Simulation summary

TiGeSi (space group Fdd2, No. 43), (010) facet, 6.5 Å slab by RPBE (remark: doubtful: it includes the strain energy of another functional's geometry) -> surface energy 1.51 J/m²
Ta₂O₅ (space group Cmmm, No. 65), (010) facet, 6.6 Å slab by PBEsol (remark: doubtful: it includes the strain energy of another functional's geometry) -> surface energy 0.87 J/m²
w-BN, (112̄0) facet, 3.8 Å slab by PBE -> surface energy 2.46 J/m²
CuO (space group P42/mmc), (101) surface, 7.7 Å film by rev-vdW-DF2 (remark: doubtful: it includes the strain energy of another functional's geometry) -> surface energy 0.87 J/m²
Nb₂CoCuSn₂ (space group P3m1, No. 156), (112̄0) facet, 6.5 Å slab by PBEsol -> surface energy 1.74 J/m²
AgCuAl (space group Imm2), (010) surface, 7.9 Å film by PET-OMat-S (machine-learned potential) -> surface energy 1.28 J/m²
InGa₂Al₂As₅ (space group Cm, No. 8), (010) facet, 8.2 Å slab by LAK (remark: doubtful: it includes the strain energy of another functional's geometry) -> surface energy 0.73 J/m²
HfTiO4 (space group C2/m), (100) surface, 10.0 Å film by PBE+U (remark: doubtful: it includes the strain energy of another functional's geometry) -> surface energy 1.19 J/m²
ordered PdSi₀.₅Ge₀.₅ (space group P2₁, No. 4), (001) facet, 21.4 Å slab by PBEsol (remark: doubtful: it includes the strain energy of another functional's geometry) -> surface energy 0.95 J/m²
wurtzite CdSe, (101̄0) facet, 14.9 Å slab by PBE (remark: doubtful: it includes the strain energy of another functional's geometry) -> surface energy 0.23 J/m²
orthorhombic WP, (100) facet, 5.7 Å slab by vdW-DF-C09 (remark: doubtful: it includes the strain energy of another functional's geometry) -> surface energy 2.75 J/m²
MoNi4 (space group I4/m), (110) surface, 8.1 Å film by PBE -> surface energy 2.47 J/m²